1. cobalt at the coincidence-lattice interface of rhodium (111) with the titanium-terminated (111) face of TiN, one solute atom per 1.00 nm², matched at 16:13 surface cells, rotated by 13.9°, TiN strained by -0.4% and -0.4%: DFT-r2SCAN (remark: not checked against measurements; an idealized interface, with no sites tried inside the TiN; the conductor would break within itself first) free-surface segregation energy from a substitutional site in bulk Rh (negative if bound) (solute on the Rh fracture surface) -0.23 eV
2. Ta-doped Rh Σ5 (210)[001] symmetric tilt grain boundary (fcc), one solute atom per 0.81 nm²: DFT-r2SCAN (remark: not checked against measurements; the host has moments that may be an artifact) free-surface segregation energy from a substitutional site in bulk Rh (negative if bound) (solute at its most stable site on either fracture surface) -0.31 eV
3. interfacial Ni in the Rh(111)/Si$_{3}$N$_{4}$(0001) coincidence interface (beta polymorph of Si$_{3}$N$_{4}$), one solute atom per 1.56 nm², matched at 25:3 surface cells, rotated by 30°, Si3N4 strained by 2% and 2%: DFT-r2SCAN (remark: not checked against measurements; an idealized interface, with no sites tried inside the Si3N4; the host has moments that may be an artifact) free-surface segregation energy from a substitutional site in bulk Rh (negative if bound) (solute on the Rh fracture surface) -0.25 eV